First-principles data

[HSE06 ΔSCF on r²SCAN+rVV10 geometries] hydroxylated α-cristobalite SiO2(101) (single silanols, 4.9 OH/nm²), surface O atom (bonded to H and Si, and to Hf of the adsorbate; level with the adsorbate-free surface's top heavy atom) beside the adsorbed product of the step O-HfI3* + H2S → O-HfI2(SH)* + HI (earlier: HfI4 binds at O-H and loses I as HI), adsorbed at an areal density of 0.61/nm² (remark: its lab check passed, but had no case like this; the product may have lower forms): oxygen 1s ionisation energy referred to the adsorbate-free surface's vacuum level after calibration against a single measured line = 539.45 eV, binding energy offset of the oxygen 1s photoemission peak from the substrate's own peak = 1.50 eV
[HSE06 ΔSCF on r²SCAN+rVV10 geometries] amorphous HfO2 surface at a coverage of 6.7 OH per nm², O atom (bonded to C, and to Hf of the surface) of intact adsorbed HCOOH, adsorbed at an areal density of 0.84/nm² (remark: its lab check passed, but had no case like this; one small patch, and a learned potential made the glass; at best metastable, as a reacted form is lower; less sure, as electrons probably drifted into a level that the hole pulls down): oxygen 1s ionisation energy referred to the adsorbate-free surface's vacuum level after calibration against a single measured line = 537.62 eV, binding energy offset of the oxygen 1s photoemission peak from the substrate's own peak = 3.27 eV
[HSE06 ΔSCF on r²SCAN+rVV10 geometries] amorphous Al2O3 with 7.2 OH per nm², surface O atom (bonded to 3 Al; accepting an H bond from O; 2.9 Å below the adsorbate-free surface's top heavy atom) beside reacted PCl3 (split into Cl2P (on O) and HCl (with H from the slab, with no bond to the surface)), coverage 0.90 per nm² (remark: its lab check passed, but had no case like this; one small patch, and a learned potential made the glass; the surface is metastable, as it has a lower form; other products may be lower): oxygen 1s ionisation energy referred to the adsorbate-free surface's vacuum level after calibration against a single measured line = 535.90 eV, binding energy offset of the oxygen 1s photoemission peak from the substrate's own peak = -0.10 eV